Calculated properties

| Crystal | Space group | System | Functional | Remark | Result |
|---|---|---|---|---|---|
| Nb₃Ni₄Ru₅ | Pmmm | - | DFT-r2SCAN | - | a-axis lattice constant 3.800 angstrom; b-axis length 3.831 angstrom; c lattice constant 11.08 angstrom; density ρ 10.49 g/cm^3; mean NN distance 2.641 angstrom; minimum first-shell coordination distance d_min of Nb 2.627 angstrom |
| AlMg₂ | C2/c | - | DFT-HSE06 | - | mean atomic volume 20 Å³ per atom |
| Se₃W | P4/mbm | - | rev-vdW-DF2 | - | ΔHf 0.1 eV per atom |
| F₆WY | Fm3̄m | - | WC | - | density of states within about 0.2 eV of the Fermi energy 1.595 states/eV per atom |
| Pd₅Ti₃ | P4/mmm | - | DFT-r2SCAN | - | density of states within about 0.2 eV of the Fermi energy 0.630 states/eV per atom |
| Ba₅In | P4/mmm | - | TPSS | - | density of states within about 0.2 eV of the Fermi energy 1.514 states/eV per atom |
| CrCuGa₂Ir₂Ti₂ | P4̄m2 | P-4m2 order with 67% unlike pairs | DFT-PBEsol | - | mean atomic volume 14 Å³ per atom |
| Sr4BaO5 | I4/m | - | DFT-r2SCAN | - | elastic tensor component C33 168.7 GPa; elastic tensor component C44 49.41 GPa; Hill-averaged Poisson ratio 0.249; isotropic aggregate VP 5.540 km s⁻¹; transverse acoustic velocity vT in polycrystalline form 3.203 km s⁻¹; θD from the mean sound velocity 403.4 K |
| C₃H₁₂GaN | R3m | - | HSE06+D3 | - | calculated smallest valence-to-conduction band gap at the same k-point 7.011 eV |
| Cu₁₁Ir | C2/m | - | r²SCAN+rVV10 | - | ΔHf 0.0 eV per atom |
| alpha-CTa₂ | - | +3% biaxial strain in the (11-20) plane, other dimensions held | vdW-DF-C09 | doubtful | Fermi-surface average of vF 3.751 10⁵ m/s |
| As₂CrS₄ | P1̄ | - | PBEsol+DMFT | - | max. long-lived d moment (PM state) 3.677 μB; largest instantaneous d-electron local moment 3.828 μB |